When an O atom (bonded to 4 In; 3.53 Å from the defect) at interstitial H (charge +1; as a hydroxyl; nearest metals In at 2.8 Å, Zn at 2.8 Å, In at 2.9 Å, Ga at 3.4 Å and In at 3.7 Å) in amorphous indium gallium zinc oxide with an atomic ratio of In:Ga:Zn = 10:1:1 is calculated with DFT (r2SCAN) (remark: not checked against measurements; a learned potential made the glass; includes a lasting rearrangement of the glass; without the cell's charged background, about 0.2 eV higher per unit of positive charge; with the core hole its sign may differ), the O 1s binding energy shift in the initial-state approximation, relative to the O mean in the pristine film is -0.08 eV and the defect-induced initial-state shift in the O 1s binding energy of the same atom is -0.02 eV.